When cubic Si (110) grown on cubic Gd2O3 (110) is calculated with r2SCAN+rVV10, the work of separation is 2.04 J/m², the shortest distance across is 1.71 Å and the interface dipole is 3.53 eV.
When the (115) surface of Ta3CoB5 (Amm2) is calculated with DFT (r2SCAN), the surface energy is 2.69 J/m2.
When Pm-3m BaSnO3(100) on Pn-3m Cu2O(110), fit 2 is calculated with r2SCAN+rVV10 with HSE06 band edges, the valence offset (film less substrate) is -1.65 eV and the conduction offset (film less substrate) is -1.02 eV.
When the cubic MgAl2O4 (110)/cubic Ge (110) heterojunction is calculated with r2SCAN+rVV10 with HSE06 band edges, the valence offset (film less substrate) is -4.61 eV and the conduction offset (film less substrate) is 1.99 eV.